First-principles data

Bi₂Sr₃ in R3̄c, antimony substituting for bismuth (Sb_{Bi}), 1 of 12 replaced; r2SCAN+D3(BJ); calculated widest gap near the Fermi level 1.054 eV; calculated gap between filled and empty levels 1.054 eV
Pt₃VLa₂Si₄ in P4̄m2, zinc substituting for silicon (Zn_{Si}) (site 2 of 3), 1 of 16 replaced; HSE06; density of states within about 0.4 eV of the Fermi level 0.360 states/eV per atom; spin polarisation near the Fermi level -3.32 %; largest spin moment on one atom 2.368 μB
MgAg3In3, (0001) film, about 11 Å thick (on the ordered crystal's own axes), with Zn for the outermost In; PBEsol; density of states within about 0.2 eV of the Fermi level 0.436 states/eV per atom
PtV₃Zr₂ in P6₃/mmc, (101̄0) surface, film 4.4 angstroms in thickness; MACE-MPA-0 (machine-learned potential); surface energy 1.90 J/m²
Al₃In₄PAs₆ in R3m, mercury substituting for indium (Hg_{In}) (site 1 of 4), 1 of 12 replaced; rMS-RPBEl (remark: doubtful); calculated widest gap near the Fermi level 0.268 eV
PtVHf₂ in P4/mmm, (1 1 0) surface, film 6.9 angstroms in thickness; PBEsol (remark: doubtful); surface energy 2.10 J/m²
La₄SiGeBr₄ in P2/m; MACE-MPA-0+D3(BJ) (machine-learned potential); energy of formation -1.64 eV per atom
beta1-Ni₃Si, aluminum substituting for nickel (Al_{Ni}), 1 of 24 replaced; PBEsol; substitution energy -0.16 eV